{"compound": "Ta–O bond cleavage in TaO(OH)2-OTaO(OH)2 (Ta2O5 cluster model) by acetic acid in aqueous solution", "system": "plus 3 explicit H2O, etchant conc. 1 M, route beginning with attachment of the incoming group to the metal", "method": "LC-ωPBE-D3(BJ)/SMD//B3LYP-D4", "remark": "this method missed its lab check; the metal has fewer neighbors than in many solids, so may react far more easily than its film; the metal may hold too few waters; ωB97M-V's barriers on metals are below measured ones; forms with a further bridge, which can be much lower, were left out", "free energy of activation ΔG_act (25 °C, max. rise from reactants or any prior minimum) [kJ mol⁻¹]": 79.2, "log10(k_Eyring/s⁻¹) per bond at 25 °C with 1 mol/L etchant": -1.1}
{"compound": "aqueous cleavage of the Si-H bond of Si(OH)-H on an edge of a ten-atom cage cut from silicon and capped with H, as on a (100) face (a cluster model of silicon) by HF", "system": "3 additional explicit waters, etchant concentration 1 mol/L, associative mechanism, alternative to the lowest-energy path located", "method": "LC-ωPBE-D3(BJ)/SMD//B3LYP-D4", "remark": "this method missed its lab check", "free energy of activation ΔG_act (25 °C, max. rise from reactants or any prior minimum) [kJ mol⁻¹]": 79.4}
{"compound": "Si-C bond-breaking step in wet etching of low-k SiCOH (modeled by the SiF3-CH3 cluster) by aqueous HF2⁻", "system": "4 additional explicit water molecules, 1 M etchant, associative mechanism", "method": "PBE0-D3(BJ)/SMD//B3LYP-D4", "remark": "this method missed its lab check", "free energy of activation ΔG_act (25 °C, max. rise from reactants or any prior minimum) [kJ mol⁻¹]": 115.2, "log10(k_Eyring/s⁻¹) per bond at 25 °C with 1 mol/L etchant": -7.4}
{"compound": "oxidation of the Ge–Si bond in the SiGe cluster model Ge(OH)2F-SiH3 by H2O2 in aqueous solution", "system": "reactants plus 3 explicit H2O, etchant conc. 1 M, multistep oxidative route", "method": "PBE0-D3(BJ)/SMD//B3LYP-D4", "remark": "this method missed its lab check; ωB97M-V's barriers for Ge and SiGe are far above those from measured etch rates", "free energy of activation ΔG_act (25 °C, max. rise from reactants or any prior minimum) [kJ mol⁻¹]": 72.9, "log10(k_Eyring/s⁻¹) per bond at 25 °C with 1 mol/L etchant": 0.0}
{"compound": "Ge-O bond breaking by HF(aq) in GeO2 modeled as a GeF3-OGe(OH)3 cluster", "system": "3 additional explicit water molecules, 1 M etchant, associative mechanism", "method": "ωB97M-V/C-PCM//B3LYP-D4", "remark": "this method missed its lab check", "free energy of activation ΔG_act (25 °C, max. rise from reactants or any prior minimum) [kJ mol⁻¹]": 35.5, "log10(k_Eyring/s⁻¹) per bond at 25 °C with 1 mol/L etchant": 6.6}
{"compound": "water attack on cluster-modeled SiGe (Si(OH)3-GeH3) with Si-Ge bond rupture in aqueous solution", "system": "associative mechanism, in pure water, 3 extra water molecules treated explicitly", "method": "ωB97M-V/C-PCM//B3LYP-D4", "remark": "this method missed its lab check; ωB97M-V's barriers for Ge and SiGe are far above those from measured etch rates", "free energy of activation ΔG_act (25 °C, max. rise from reactants or any prior minimum) [kJ mol⁻¹]": 84.5, "log10 of the Eyring rate constant per bond (s⁻¹) in pure water at 25 °C": -2.0}
{"compound": "Si–Sn bond cleavage in SiH3-SnH3 (a cluster model of SiGeSn) by OH⁻ in aqueous solution", "system": "3 additional explicit water molecules, 1 M etchant, associative mechanism", "method": "PBE0-D3(BJ)/SMD//B3LYP-D4", "remark": "this method missed its lab check", "free energy of activation ΔG_act (25 °C, max. rise from reactants or any prior minimum) [kJ mol⁻¹]": 55.2, "log10(k_Eyring/s⁻¹) per bond at 25 °C with 1 mol/L etchant": 3.1}
{"compound": "the aqueous cleavage of the Ge-Si bond of GeH(OH)2-SiH3 (a cluster model of SiGe) by water", "system": "3 further explicit waters, in pure water, direct path with no adduct", "method": "PBE0-D3(BJ)/SMD//B3LYP-D4", "remark": "this method missed its lab check; ωB97M-V's barriers for Ge and SiGe are far above those from measured etch rates", "free energy of activation ΔG_act (25 °C, max. rise from reactants or any prior minimum) [kJ mol⁻¹]": 156.1, "log10 of the Eyring rate constant per bond (s⁻¹) in pure water at 25 °C": -14.5}
{"compound": "bond-cleaving attack of water, assisted by ethylenediamine (en), on the Si–N bond of the Si3N4 cluster model Si(NH2)3-N(SiH3)2 in the aqueous phase", "system": "3 additional explicit waters, etchant concentration 1 mol/L, associative mechanism, alternative to the lowest-energy path located", "method": "LC-ωPBE-D3(BJ)/SMD//B3LYP-D4", "remark": "this method missed its lab check; ωB97M-V's Si-N barriers are far below those from measured etch rates", "free energy of activation ΔG_act (25 °C, max. rise from reactants or any prior minimum) [kJ mol⁻¹]": 95.5}
{"compound": "the aqueous cleavage of the Si-O bond of Si(OCH2CH3)3-OCH2CH3 by water", "system": "3 further explicit waters, in pure water, associative path", "method": "ωB97M-V/C-PCM//B3LYP-D4", "remark": "this method missed its lab check", "free energy of activation ΔG_act (25 °C, max. rise from reactants or any prior minimum) [kJ mol⁻¹]": 114.5, "log10 of the Eyring rate constant per bond (s⁻¹) in pure water at 25 °C": -7.3}
{"compound": "hydrolytic cleavage of the silicon–carbon bond in Si(CH2SiH3)F2-CH2SiH3 (a molecular model for SiC or SiCO) by H3O⁺ in aqueous acid", "system": "with 3 extra water molecules treated explicitly, 1 mol L⁻¹ etchant, direct pathway involving no adduct", "method": "ωB97M-V/SMD//B3LYP-D4", "remark": "this method missed its lab check; probably too high, as the hydronium must stay beside the bond", "free energy of activation ΔG_act (25 °C, max. rise from reactants or any prior minimum) [kJ mol⁻¹]": 191.6, "log10(k_Eyring/s⁻¹) per bond at 25 °C with 1 mol/L etchant": -20.8, "log_10 of the per-bond second-order Eyring rate constant (M⁻¹ s⁻¹) at 25 °C in the dilute limit": -20.8}
{"compound": "HF-assisted B–F bond hydrolysis in aqueous [B(OH)F2-F]⁻", "system": "3 additional explicit H₂O, etchant at 1 mol L⁻¹, alternative pathway (direct, no adduct) rather than the lowest found", "method": "LC-ωPBE-D3(BJ)/SMD//B3LYP-D4", "remark": "this method missed its lab check", "free energy of activation ΔG_act (25 °C, max. rise from reactants or any prior minimum) [kJ mol⁻¹]": 100.2}
{"compound": "acid hydrolysis of the Si-O bond in the silicon oxynitride cluster model Si(NHSiH3)(OSiH3)(OH)-OSiH3 by aqueous H3O⁺", "system": "3 additional explicit water molecules, 1 M etchant, associative mechanism", "method": "LC-ωPBE-D3(BJ)/SMD//B3LYP-D4", "remark": "this method missed its lab check", "free energy of activation ΔG_act (25 °C, max. rise from reactants or any prior minimum) [kJ mol⁻¹]": 60.8, "log10(k_Eyring/s⁻¹) per bond at 25 °C with 1 mol/L etchant": 2.1}
{"compound": "aqueous reaction of water with SiF3-NHSiH3 (a model cluster for silicon nitride) that breaks the Si–N bond with the help of H2PO4⁻", "system": "3 additional explicit water molecules, 1 M etchant, associative mechanism", "method": "LC-ωPBE-D3(BJ)/SMD//B3LYP-D4", "remark": "this method missed its lab check; ωB97M-V's Si-N barriers are far below those from measured etch rates", "free energy of activation ΔG_act (25 °C, max. rise from reactants or any prior minimum) [kJ mol⁻¹]": 51.1, "log10(k_Eyring/s⁻¹) per bond at 25 °C with 1 mol/L etchant": 3.8}
{"compound": "Si–O bond cleavage in Si(OH)3-OSi(OH)3 (a cluster model of SiO2) by HF2⁻ in aqueous solution", "system": "2 additional explicit water molecules, 1 M etchant, associative mechanism", "method": "r²SCAN-D4/SMD//B3LYP-D4", "remark": "this method missed its lab check", "free energy of activation ΔG_act (25 °C, max. rise from reactants or any prior minimum) [kJ mol⁻¹]": 46.9, "log10(k_Eyring/s⁻¹) per bond at 25 °C with 1 mol/L etchant": 4.6}
{"compound": "acid hydrolysis of the Ge–Si bond in the SiGe cluster model Ge(SiH3)(OH)2-SiH3 by aqueous H3O⁺", "system": "3 further explicit waters, etchant at 1 mol/L, an alternative to the lowest path found, dissociative path", "method": "PBE0-D3(BJ)/SMD//B3LYP-D4", "remark": "this method missed its lab check; rough, as a constrained structure stands in for a saddle; probably too high, as the hydronium must stay beside the bond; ωB97M-V's barriers for Ge and SiGe are far above those from measured etch rates", "free energy of activation ΔG_act (25 °C, max. rise from reactants or any prior minimum) [kJ mol⁻¹]": 194.2}
{"compound": "Ge–Si bond cleavage in GeHF2-SiH3 (a cluster model of SiGe) by HF2⁻ in aqueous solution", "system": "3 additional explicit water molecules, 1 M etchant, associative mechanism", "method": "r²SCAN-D4/SMD//B3LYP-D4", "remark": "this method missed its lab check; B3LYP-D4 and ωB97M-V disagree, so the saddle may be misplaced; ωB97M-V's barriers for Ge and SiGe are far above those from measured etch rates", "free energy of activation ΔG_act (25 °C, max. rise from reactants or any prior minimum) [kJ mol⁻¹]": 129.7, "log10(k_Eyring/s⁻¹) per bond at 25 °C with 1 mol/L etchant": -9.9}
{"compound": "rupture of the Si–N linkage of SiH(OH)2–NHSiH3 (a molecular model of silicon nitride) on reaction with the F⁻ ion in water", "system": "3 additional explicit water molecules, 1 M etchant, associative mechanism", "method": "ωB97M-V/C-PCM//B3LYP-D4", "remark": "this method missed its lab check; ωB97M-V's Si-N barriers are far below those from measured etch rates", "free energy of activation ΔG_act (25 °C, max. rise from reactants or any prior minimum) [kJ mol⁻¹]": 58.5, "log10(k_Eyring/s⁻¹) per bond at 25 °C with 1 mol/L etchant": 2.5}
{"compound": "the aqueous cleavage of the Si-O bond of Si(OH)3-OSi(OH)3 (a cluster model of SiO2) by water (helped by H3PO4)", "system": "3 further explicit waters, etchant at 1 mol/L, associative path", "method": "r²SCAN-D4/SMD//B3LYP-D4", "remark": "this method missed its lab check; a lower path may exist", "free energy of activation ΔG_act (25 °C, max. rise from reactants or any prior minimum) [kJ mol⁻¹]": 90.3, "log10(k_Eyring/s⁻¹) per bond at 25 °C with 1 mol/L etchant": -3.0}
{"compound": "Si nitride Si-N bond cleavage by HF + H3O⁺ (Si(NH2)F2-NH2 cluster, water as solvent)", "system": "3 additional explicit water molecules, 1 M preassociated etchant, associative pathway", "method": "PBE0-D3(BJ)/SMD//B3LYP-D4", "remark": "this method missed its lab check; ωB97M-V's Si-N barriers are far below those from measured etch rates", "free energy of activation ΔG_act (25 °C, max. rise from reactants or any prior minimum) [kJ mol⁻¹]": 74.0, "log10(k_Eyring/s⁻¹) per bond at 25 °C with 1 mol/L pre-associated etchant": -0.2}
{"compound": "aqueous cleavage of the Si-N bond of Si(SiH3)(NH2)2-NHSiH3 (a cluster model of silicon-rich nitride) by HF", "system": "+3 explicit H2O, 1 M etchant, associative route, 2nd alternative to the lowest route found", "method": "ωB97M-V/SMD//B3LYP-D4", "remark": "this method missed its lab check; ωB97M-V's Si-N barriers are far below those from measured etch rates", "free energy of activation ΔG_act (25 °C, max. rise from reactants or any prior minimum) [kJ mol⁻¹]": 78.0}
{"compound": "aqueous cleavage of the Si-O bond of SiF3-OSi(CH3)3 (a cluster model of a silylated oxide or low-k film) by HF", "system": "3 additional explicit water molecules, 1 M etchant, associative mechanism", "method": "ωB97M-V/SMD//B3LYP-D4", "remark": "this method missed its lab check", "free energy of activation ΔG_act (25 °C, max. rise from reactants or any prior minimum) [kJ mol⁻¹]": 43.3, "log10(k_Eyring/s⁻¹) per bond at 25 °C with 1 mol/L etchant": 5.2, "log_10 of the per-bond second-order Eyring rate constant (M⁻¹ s⁻¹) at 25 °C in the dilute limit": 5.2}
{"compound": "Y-O bond breaking by HF(aq) in Y2O3 modeled as an Y(OH)2(H2O)-OY(OH)2(H2O) cluster", "system": "plus 3 explicit H2O, etchant conc. 1 M, route beginning with attachment of the incoming group to the metal", "method": "ωB97M-V/SMD//B3LYP-D4", "remark": "this method missed its lab check; the metal has fewer neighbors than in many solids, so may react far more easily than its film; the metal may hold too few waters; ωB97M-V's barriers on metals are below measured ones; forms with a further bridge, which can be much lower, were left out", "free energy of activation ΔG_act (25 °C, max. rise from reactants or any prior minimum) [kJ mol⁻¹]": 40.2, "log10(k_Eyring/s⁻¹) per bond at 25 °C with 1 mol/L etchant": 5.7}
{"compound": "the aqueous cleavage of the Si-O bond of C8H24O4Si4 (SMILES C[Si]1(C)O[Si](C)(C)O[Si:1](C)(C)[O:2][Si](C)(C)O1, between its mapped atoms) by OH⁻", "system": "3 further explicit waters, etchant at 1 mol/L, associative path", "method": "PBE0-D3(BJ)/SMD//B3LYP-D4", "remark": "this method missed its lab check", "free energy of activation ΔG_act (25 °C, max. rise from reactants or any prior minimum) [kJ mol⁻¹]": 94.8, "log10(k_Eyring/s⁻¹) per bond at 25 °C with 1 mol/L etchant": -3.8}
{"compound": "the aqueous oxidation of the Si-Ge bond of SiH2(GeH3)-GeH3 (a cluster model of SiGe) by H2O2 with F⁻", "system": "3 further explicit waters, etchant at 1 mol/L, its parts already together, multistep oxidation", "method": "PBE0-D3(BJ)/SMD//B3LYP-D4", "remark": "this method missed its lab check; ωB97M-V's barriers for Ge and SiGe are far above those from measured etch rates", "free energy of activation ΔG_act (25 °C, max. rise from reactants or any prior minimum) [kJ mol⁻¹]": 94.0, "log10(k_Eyring/s⁻¹) per bond at 25 °C with 1 mol/L pre-associated etchant": -3.7}
{"compound": "aqueous-phase Si–N bond breaking by HF in silicon nitride modeled by the Si(NH2)2(OH)-NHSiH3 cluster", "system": "3 additional explicit water molecules, 1 M etchant, associative mechanism", "method": "DLPNO-CCSD(T)/CBS//B3LYP-D4 plus ωB97M-V/SMD solvation", "remark": "this method missed its lab check; probably overstates the barrier, as another protonated group would leave first; ωB97M-V's Si-N barriers are far below those from measured etch rates", "free energy of activation ΔG_act (25 °C, max. rise from reactants or any prior minimum) [kJ mol⁻¹]": 56.9, "log10(k_Eyring/s⁻¹) per bond at 25 °C with 1 mol/L etchant": 2.8}
{"compound": "splitting of the Si–N linkage of Si(NH2)2(OH)-NHSiH3 (a molecular model of silicon nitride) by a pair of HF molecules in aqueous media", "system": "microsolvated by 3 additional H2O, c(preassociated etchant) = 1 mol/L, competing associative path, not the lowest path found", "method": "LC-ωPBE-D3(BJ)/SMD//B3LYP-D4", "remark": "this method missed its lab check; ωB97M-V's Si-N barriers are far below those from measured etch rates", "free energy of activation ΔG_act (25 °C, max. rise from reactants or any prior minimum) [kJ mol⁻¹]": 58.1}
{"compound": "the aqueous cleavage of the Ge-Si bond of Ge(SiH3)2(OH)-SiH3 (a cluster model of SiGe) by OH⁻", "system": "3 further explicit waters, etchant at 1 mol/L, direct path with no adduct", "method": "r²SCAN-D4/SMD//B3LYP-D4", "remark": "this method missed its lab check; ωB97M-V's barriers for Ge and SiGe are far above those from measured etch rates", "free energy of activation ΔG_act (25 °C, max. rise from reactants or any prior minimum) [kJ mol⁻¹]": 90.1, "log10(k_Eyring/s⁻¹) per bond at 25 °C with 1 mol/L etchant": -3.0}
{"compound": "Ti-O bond breaking by HF(aq) in TiO2 modeled as a TiF3-OTi(OH)3 cluster", "system": "plus 3 explicit H2O, etchant conc. 1 M, route beginning with attachment of the incoming group to the metal", "method": "LC-ωPBE-D3(BJ)/SMD//B3LYP-D4", "remark": "this method missed its lab check; rough, as its top isn't a saddle; the metal has fewer neighbors than in many solids, so may react far more easily than its film; the metal may hold too few waters; ωB97M-V's barriers on metals are below measured ones; forms with a further bridge, which can be much lower, were left out", "free energy of activation ΔG_act (25 °C, max. rise from reactants or any prior minimum) [kJ mol⁻¹]": 40.7, "log10(k_Eyring/s⁻¹) per bond at 25 °C with 1 mol/L etchant": 5.7}
{"compound": "the aqueous cleavage of the B-N bond of B(OH)2-NHBH2 (a cluster model of boron nitride) by H3PO4", "system": "3 further explicit waters, etchant at 1 mol/L, associative path", "method": "PBE0-D3(BJ)/SMD//B3LYP-D4", "remark": "this method missed its lab check", "free energy of activation ΔG_act (25 °C, max. rise from reactants or any prior minimum) [kJ mol⁻¹]": 78.4, "log10(k_Eyring/s⁻¹) per bond at 25 °C with 1 mol/L etchant": -0.9}
{"compound": "Ge–Si bond cleavage in Ge(SiH3)2F-SiH3 (a cluster model of SiGe) by HF2⁻ in aqueous solution", "system": "with 3 extra water molecules treated explicitly, 1 mol L⁻¹ etchant, direct pathway involving no adduct", "method": "ωB97M-V/SMD//B3LYP-D4", "remark": "this method missed its lab check; ωB97M-V's barriers for Ge and SiGe are far above those from measured etch rates", "free energy of activation ΔG_act (25 °C, max. rise from reactants or any prior minimum) [kJ mol⁻¹]": 143.3, "log10(k_Eyring/s⁻¹) per bond at 25 °C with 1 mol/L etchant": -12.3, "log_10 of the per-bond second-order Eyring rate constant (M⁻¹ s⁻¹) at 25 °C in the dilute limit": -12.3}
{"compound": "Si–O bond cleavage in Si(OH)3-OZr(OH)3 (zirconium silicate cluster model) by H3PO4 in aqueous solution", "system": "3 additional explicit water molecules, 1 M etchant, associative mechanism", "method": "LC-ωPBE-D3(BJ)/SMD//B3LYP-D4", "remark": "this method missed its lab check; the metal has fewer neighbors than in many solids, so may react far more easily than its film; the metal may hold too few waters; forms with a further bridge, which can be much lower, were left out", "free energy of activation ΔG_act (25 °C, max. rise from reactants or any prior minimum) [kJ mol⁻¹]": 69.5, "log10(k_Eyring/s⁻¹) per bond at 25 °C with 1 mol/L etchant": 0.6}